At the ωB97M-V/C-PCM//B3LYP-D4 level, the aqueous-phase attack of the HF2⁻ ion that cleaves the Si–N bond of Si(NH2)2(OH)-NH2 (a cluster representing silicon nitride) (explicit solvation by 3 further H2O, 1 mol dm⁻³ etchant, by an associative mechanism) (remark: this method missed its lab check) shows a Gibbs energy of the reactant complex relative to the separated reactants (25 °C) of 20.7 kJ/mol, a Gibbs energy of the first transition state relative to the separated reactants (Si-F forms, 25 °C) of 48.5 kJ/mol, a Gibbs energy of the first intermediate relative to the separated reactants (adduct, 25 °C) of -10.8 kJ/mol, a Gibbs energy of the second intermediate relative to the separated reactants (adduct, 25 °C) of -16.6 kJ/mol, a Gibbs energy of the second transition state relative to the separated reactants (Si-N breaks, 25 °C) of -13.8 kJ/mol and a Gibbs energy of the product complex relative to the separated reactants (25 °C) of -11.1 kJ/mol.

According to transition-state theory on CCSD(T)//PBE0-D3(BJ), the gas-phase reaction Mo(OMe)6 → MoH(OMe)5 + HCHO (remark: not checked against measurements) has a log10 of the high-pressure rate constant in s⁻¹ (200 °C) of -9.8, a log10 of the high-pressure rate constant in s⁻¹ (300 °C) of -5.8 and a log10 of the high-pressure rate constant in s⁻¹ (400 °C) of -3.0.

According to RPBE//rev-vdW-DF2, the reaction IrCl2* + H* → IrCl* + HCl* on Ir(111) (remark: this method puts whole depositions too far uphill; a bond is so stretched that an adsorbate may be little more than its pieces) has a reaction energy (each species adsorbed separately) of 0.79 eV.

At the r2SCAN level, a Zn atom (bonded to 4 O; 3.19 Å from the defect) (the lower in coupling of 2 such) at an O vacancy holding two H (charge +2; as one H on metal and a hydroxyl; the missing O was bonded to 3 Zn; nearest metals Zn at 1.8 Å, Zn at 2.2 Å, Zn at 2.5 Å, Zn at 3.2 Å and In at 3.7 Å) in amorphous InGaZnO4 quenched at 270 K/ps (remark: such values missed their lab check; a learned potential made the glass) shows a quadrupole coupling C_Q of ⁶⁷Zn of 16.7 MHz and a field-gradient asymmetry η of 0.78.